C$_{10}$H$_{12}$N$_2$ [#14] by r²SCAN+rVV10 => distance to the next valence band 0.18 eV
Pd$_6$AuGe [#123] by r²SCAN => reflectance (450 nm) 56 %, reflectance (550 nm) 59 %, reflectance (633 nm) 61 %, reflectance (650 nm) 61 %
La2In3Sn3 [Pmmm] by r²SCAN => interband ε2 (3 eV) 10, interband ε2 (5 eV) 7.4
Ca$_2$PtScO$_6$ [#14] by r²SCAN => mean Bader charge (Ca) 1.61 e, mean Bader charge (Pt) 1.82 e, mean Bader charge (Sc) 2.08 e, mean Bader charge (O) -1.18 e
LaMgCrSnO$_6$ [#7] by r²SCAN+U => field gradient Vzz (La) -14.9 ×10²¹ V/m², field gradient's asymmetry (La) 0.26, quadrupole coupling size (La) 74.4 MHz, highest NQR line (La) 15.8 MHz, field gradient Vzz (Mg) 0.86 ×10²¹ V/m², field gradient's asymmetry (Mg) 0.44
Ca$_2$PtGa$_2$ [#12] by r²SCAN => mean Bader charge (Ca) 1.37 e, mean Bader charge (Pt) -1.67 e, mean Bader charge (Ga) -0.54 e
Hf$_4$RhIr$_3$ [#139] by r²SCAN => unscreened plasma energy of free electrons 4.93 eV, least unscreened plasma energy over polarisations 4.09 eV, lowest plasmon 15.80 eV, plasmonic quality −ε1/ε2 at 633 nm 0.26, sunlight absorbed by an opaque piece 40 %, daylight through a 10 nm film 40 %
Y2Ru2Sn [C2/c] by r²SCAN => formation energy -0.53 eV per atom